At the r2SCAN meta-GGA level, cubic silicon (Si) (space group Fd$\bar{3}$m, cubic) (in tension along [110], other stresses relaxed) shows a true stress at 1% tensile strain of 1.71 GPa, a true stress at 2.5% tensile strain of 4.14 GPa, a true stress at 5% tensile strain of 7.85 GPa, a true stress at 7.5% tensile strain of 11.1 GPa, a true stress at 10% tensile strain of 13.9 GPa and a true stress at 12.5% tensile strain of 16.2 GPa.

According to DFT (PBEsol), cubic iridium (Ir) (space group Fm$\bar{3}$m, cubic) (under a constant hydrostatic pressure of 8 GPa, in tension along [111], other stresses relaxed, stress and strain counted from the hydrostatic state) (remark: past the first instability in r2SCAN) has a true stress at 10% tensile strain of 50.3 GPa, a true stress at 12.5% tensile strain of 55.2 GPa, a true stress at 15% tensile strain of 57.5 GPa, a true stress at 17.5% tensile strain of 58.5 GPa, a true stress at 20% tensile strain of 58.5 GPa and a true stress at 22.5% tensile strain of 57.2 GPa.